Computed values

The reaction [C6H6N]H* + Ru(EtCp)2 → [C6H6N]Ru(EtCp)* + EtCpH (Ru(EtCp)2 = bis(ethylcyclopentadienyl)ruthenium) at a full inhibitor layer of aniline (bound by aniline → aniline*; 3.3 per nm²), less one molecule per cell, on amorphous HfO$_2$ bearing 6.7 fluorine atoms per square nanometer (at a gas pressure of 10 Pa, in a 1.19 nm² simulation cell) was studied in transition-state theory on rev-vdW-DF2//r2SCAN+rVV10 (remark: not checked against measurements; one patch of a glass that a learned potential made; other bonds change too; the slab has a lower form; with estimated vibrations), where its activation energy from the local Arrhenius slope for gaseous product desorption at 250 °C equals 0.81 eV and its log10(k$_{des}$/s⁻¹) of the gaseous product at 250 °C equals 10.5.